the product complex of the gas-phase protolysis Rh(Me-amd)(CO)2 + HCOOH → Rh(HCOO)(CO)2 + HMe-amd (singlet; HMe-amd: N,N'-dimethylacetamidine, Me-amd: N,N'-dimethylacetamidinate) was studied in ωB97M-V//ωB97X-D3(BJ) (remark: not checked against measurements), where its relative enthalpy at 298 K (vs. separated reactants) equals -98.4 kJ/mol. Within PBE0-D3(BJ)//ωB97X-D3(BJ), the reactant complex of the gas-phase insertion WH2Cp2 + SiH2 → WH(SiH3)Cp2 (multiplicity: singlet) (remark: not checked against measurements) is found to have a relative enthalpy at 298 K (vs. separated reactants) of -117.1 kJ/mol. Within PBE0-D3(BJ)//ωB97X-D3(BJ), the product complex of the gas-phase protolysis Rh(cod)Cp + N2H4 → Rh(NH2NH)(cod) + CpH (singlet; cod: 1,5-cyclooctadiene) (remark: not checked against measurements) is found to have a relative enthalpy at 298 K (vs. separated reactants) of 82.7 kJ/mol. Within PW6B95-D3(BJ)//ωB97X-D3(BJ), the product complex of the gas-phase silylation Ni(CH2CHCH2)Cp + SiH4 → Ni(CH2CHCH2)(SiH3) + CpH (multiplicity: singlet) (remark: not checked against measurements) is found to have a relative enthalpy at 298 K (vs. separated reactants) of 29.6 kJ/mol. an intermediate of the gas-phase silylation Ir(acac)(CO)2 + SiH2Cl2 → Ir(SiHCl2)(CO)2 + Hacac (singlet, whose only reacting bonds are the old Ir-O and the new Ir-Si; Hacac: acetylacetone (enol), acac: acetylacetonate) was studied in PW6B95-D3(BJ)//ωB97X-D3(BJ) (remark: not checked against measurements), where its relative enthalpy at 298 K (vs. separated reactants) equals -40.9 kJ/mol. the entrance-channel complex of the gas-phase HfCl₄ + B(OH)(OSiH₃)₂ → Hf(OB(OSiH₃)₂)Cl₃ + HCl reaction (singlet; second reactant: a molecular model of boron's hydroxyl; surface modeled: silica) was studied in PW6B95-D3(BJ)//ωB97X-D3(BJ) (remark: not checked against measurements), where its relative enthalpy at 298 K (vs. separated reactants) equals -61.9 kJ/mol. the reactant complex of the gas-phase reaction HfCl4 + SiF(OSiH3)3 → HfCl3F + SiCl(OSiH3)3 (singlet; second reactant: a molecular model of a fluoride; surface modeled: silica) was studied in PBE0-D3(BJ)//ωB97X-D3(BJ) (remark: not checked against measurements), where its relative enthalpy at 298 K (vs. separated reactants) equals -42.4 kJ/mol. the product complex of the gas-phase ligand exchange SiBr4 + Al(CH3)3 → SiBr3CH3 + Al(CH3)2Br (singlet) was studied in PW6B95-D3(BJ)//ωB97X-D3(BJ) (remark: not checked against measurements), where its relative enthalpy at 298 K (vs. separated reactants) equals -143.1 kJ/mol.